Calculated properties

formula; space group; system; theory; remark; result
spinel ZnSc2S4; -; Zn_Sc; r2SCAN with HSE06 band edges; -; "(0/1+) donor level above the valence band 0.10 eV; (0/1+) donor level below the conduction band 1.47 eV; (1-/0) acceptor level above the valence band 0.24 eV; (1-/0) acceptor level below the conduction band 1.33 eV"
C3H4BN2Cl3; No. 2; Va_H, crystallographic site 2i, (x, y, z) = (0.45, 0.73, 0.86); r2SCAN+rVV10 with HSE06 band edges; further charges may be stable; "unpaired electron count at charge +1 0.00; unpaired electron count at charge 0 1; unpaired electron count at charge -1 0.00"
FeSi-type RuSi; No. 198; B_Si, defect formation energy minimized over growth conditions; r2SCAN with HSE06 band edges; -; "ΔEf(q = 0) with the Fermi energy at the VBM 1.52 eV; ΔEf(q = -1) with the Fermi energy at the VBM 1.53 eV"
quartz-type GeO2; -; Y_Ge–Al_Ge; r2SCAN meta-GGA; "Al_Ge–Y_Ge can rearrange into a lower defect; the host may rearrange around Al_Ge–Y_Ge(+2); Y_Ge can rearrange into a lower defect; the host may rearrange around Y_Ge(+2); a lower state of Y_Ge(+2) may be missing"; association energy (Al_Ge (q = 0) + Y_Ge (q = +2) ⇌ (Al_Ge-Y_Ge) (q = +2), positive = bound) 0.34 eV
MgZn2N2; No. 164; Li_Mg; HSE06 hybrid DFT; -; "(1-/0) acceptor level above the valence band 0.01 eV; (1-/0) acceptor level below the conduction band 1.44 eV"
tavorite-type V(PO4)F(11-1) surface; -; a half-occupied layer of O termination above P, a half-occupied layer of O and 2 O; r2SCAN+U; -; surface energy γ 0.85 J/m²
ordered AgTe0.5S1.5; No. 9; Te_Ag, 4a (0.0, 0.28, 0.46); HSE06 hybrid DFT; -; "(1+/3+) transition level above the valence band 0.18 eV; (1+/3+) transition level below the conduction band 2.09 eV; (1-/1+) transition level above the valence band 1.11 eV; (1-/1+) transition level below the conduction band 1.17 eV"
ordered In0.2Al0.8Sb(010) surface; No. 44; AlSb termination above AlSb, AlSb and AlSb, from the bulk band edges; HSE06 hybrid DFT; -; IP 5.06 eV